Compound  Space group  Method  Formation energy [eV/atom]  experiment
cubic TcIrAl<sub>2</sub>  Fm-3m, No. 225  r2SCAN meta-GGA  -0.70  -
cubic Co<sub>8</sub>Ni<sub>12</sub>Al<sub>3</sub>B<sub>6</sub>  Fm-3m, No. 225  DFT (PBEsol)  -0.38  -
LiNbMoO6  P-421m  DFT (PBE)  -2.29  -
triclinic hexasodium disilicate  P1, No. 1  r2SCAN meta-GGA  -2.36  Na6Si2O7 (phase not stated): formation enthalpy = -3583 kJ/mol (298 K)
rhombohedral NaCuBe<sub>2</sub>As<sub>2</sub>  R-3m, No. 166  HSE06+D3  -0.22  -
tetragonal SrGaSn<sub>2</sub>  P4/nmm, No. 129  r2SCAN meta-GGA  -0.35  -
Cs3Mn2F9  Cm  r2SCAN+U+rVV10  -2.96  -
Mn2Ir2Al  R-3m  r2SCAN meta-GGA  -0.62  -